Calculated properties

monoclinic zirconia, substitutional chlorine impurity at the oxygen site, charge -1, on the O site with 3 Zr at 2.05 to 2.16 Å, atom: Zr with 6 O at 2.14 to 2.25 Å and 1 Cl at 2.44 Å, 2.4 Å from the defect by HSE06 ΔSCF on r2SCAN geometries (remark: such values missed their lab check, which had only other elements; less sure, as charge may have moved towards the hole) → ΔBE(Zr 3d) vs. defect-free bulk -3.01 eV
amorphous ZrO2 between TiN(001) electrodes with 5.2 more O per nm², Zr atom (bonded to 6 O at 2.07 to 2.24 Å and 1 N at 2.71 Å; 2.7 Å into the amorphous ZrO2 from the electrode's outer plane) in a stack by LAK ΔSCF on r2SCAN geometries (remark: atoms' shifts narrowly missed their lab check; one small model of the interface; a final state screened by an electron from the metal, up to 1 eV under the poorly screened one; the shift's zero is unsure by a few tenths of an eV) → Zr 3d BE shift (reference: mean peak position in amorphous ZrO2, 3–5.5 Å from the metal) 0.15 eV
Hf0.5Zr0.5O2 (orthorhombic, (100) orientation) on SiO2 (amorphous), Zr atom (bonded to 6 O at 2.04 to 2.36 Å; 2.1 Å from the defect's centre; 6.3 Å into the orthorhombic Hf0.5Zr0.5O2 from the interface) at an O vacancy (charge 0; 5.7 Å into the orthorhombic Hf0.5Zr0.5O2 from the interface) in a stack by PBEsol ΔSCF on HSE06 geometries (remark: atoms' shifts narrowly missed their lab check; one small model of the interface; the alloy is an ordered stand-in) → Zr 3d binding energy shift with respect to the same atom without the defect -0.81 eV, Zr 3d binding-energy shift excluding final-state screening, vs. the same atom with no defect -0.25 eV, ΔE_B^final(Zr 3d), screening term only, vs. the same atom without the defect -0.56 eV
HfZrO4 (space group Pc), La on Zr's site, polar orthorhombic phase, Hf and Zr in alternate (001) planes, charge -1, atom: Zr with 7 O at 1.98 to 2.30 Å, 3.8 Å from the defect by r2SCAN ΔSCF (remark: such values missed their lab check, which had only other elements) → ΔBE(Zr 3d) vs. defect-free bulk -0.28 eV, initial-state contribution to the Zr 3d core-level shift relative to the perfect crystal -0.28 eV, final-state contribution to the Zr 3d core-level shift relative to the perfect crystal 0.00 eV
a-ZrO2 on a-Al2O3, Zr atom (bonded to 6 O at 1.97 to 2.14 Å; 1.1 Å into the amorphous ZrO2 from the interface) in a stack by HSE06 ΔSCF (remark: atoms' shifts narrowly missed their lab check; one small model of the interface) → E_B − ⟨E_B⟩ for Zr 3d (average taken inside the amorphous ZrO2) -0.11 eV